{"compound": "a-SiO₂ surface with OH coverage of 4.1 nm⁻²", "system": "etch step (*O)3Si(OH) + H2O(g) → (*O)2Si(OH)2 + *OH (H2O breaking the Si-O back bond, with a neighbouring group of the surface as the proton's relay), surface Si with pre-reaction bonds to O of 1.59, 1.62, 1.64 and 1.65 Å, of which the 1.65 Å one breaks, lateral cell area 1.45 nm²", "method": "r²SCAN+rVV10", "remark": "one patch of a glass that a learned potential made; one site of one small amorphous model; the surface is metastable, as it has a lower form; charges from the smooth valence density", "q_Bader(reacting Si) at the TS [e]": 3.23}